Calculated properties

Mg2MnTi3S8 (R-3m) by r²SCAN -> ρλ along the worst axis 166 ×10⁻¹⁶ Ω m², spin polarization of the current 100 %
Zn$_{4}$PdRh$_{2}$ (I4/mmm) by r²SCAN -> ρλ along the worst axis 29.9 ×10⁻¹⁶ Ω m²